crystal; space group; method; result; measured
sulvanite-type Cu₃Se₄Ta; -; HSE06 hybrid DFT; calculated Eg^dir 2.98 eV; -
AcNa₃O₃; Pm3̄m, No. 221; HSE06 hybrid DFT; calculated Eg^dir 1.72 eV; -
AuCsTe₃U; Cmcm, No. 63; HSE06 hybrid DFT; calculated Eg^dir 1.48 eV; -
SnO; R-3; HSE06 hybrid DFT; calculated Eg^dir 2.52 eV; SnO (P4/nmm): smallest direct gap 2.27 eV
Ag₃CuS₂; C2/m, No. 12; r2SCANh; "calculated Eg^dir 1.90 eV; calculated density 6.22 g/cm³; energy above the lowest-energy combination of other phases -1 meV atom⁻¹"; Ag3CuS2 (jalpaite, I41/amd): band gap 1.05 eV (298 K, direct), density 6.82 g/cm³
AgC₆LiMg₂; P1̄, No. 2; HSE06 hybrid DFT; calculated Eg^dir 3.98 eV; -
BiI₂KLi₄; R3m, No. 160; HSE06 hybrid DFT; calculated Eg^dir 1.61 eV; -
Na₂PtSe₂; C2/m, No. 12; HSE06 hybrid DFT; calculated Eg^dir 2.40 eV; -
LiNSn; R3m, No. 160; HSE06 hybrid DFT; calculated Eg^dir 2.52 eV; -
ISbSe; Pnma, No. 62; HSE06 hybrid DFT; calculated Eg^dir 2.01 eV; -
Cs₂Li₄SeTe₂; I4/mmm, No. 139; HSE06 hybrid DFT; calculated Eg^dir 3.08 eV; -
As₄IKO₆; P6/mmm, No. 191; HSE06 hybrid DFT; calculated Eg^dir 4.19 eV; -
AgBiSnSe3; P3m1; HSEsol; "calculated Eg^dir 0.46 eV; calculated density 7.50 g/cm³; energy above the lowest-energy combination of other phases 20 meV atom⁻¹"; -
NiO₆Sr₂Ta; I4/m, No. 87; HSE06 hybrid DFT; calculated Eg^dir 1.48 eV; -
CuHCl2F; Pnma; r2SCAN meta-GGA; calculated Eg^dir 1.09 eV; -
TlAgTe; Pnma; HSE06 hybrid DFT; calculated Eg^dir 1.24 eV; -
Ca₄O₁₂Sn₃Ti; P1̄, No. 2; HSE06 hybrid DFT; "calculated Eg^dir 5.04 eV; calculated density 5.23 g/cm³; energy above the lowest-energy combination of other phases 8 meV atom⁻¹"; -
AlCl₇Pb₂; Pmn2₁, No. 31; HSE06 hybrid DFT; calculated Eg^dir 4.90 eV; -
InKS₂; I4/mcm, No. 140; HSEsol; "calculated Eg^dir 3.27 eV; calculated density 3.66 g/cm³; energy above the lowest-energy combination of other phases 25 meV atom⁻¹"; -
K₂MgO₆Si₂; I4̄2m, No. 121; r2SCAN meta-GGA; calculated Eg^dir 4.46 eV; -
F₈LaNb; Cccm, No. 66; HSE06 hybrid DFT; calculated Eg^dir 6.24 eV; -
Rb2Mn3Te4; P42/mcm; r2SCAN+rVV10; calculated Eg^dir 1.78 eV; -
BS₄Si; P1, No. 1; HSE06 hybrid DFT; calculated Eg^dir 3.59 eV; -
Ba₂EuMoO₆; Fm3̄m, No. 225; HSE06 hybrid DFT; calculated Eg^dir 0.47 eV; -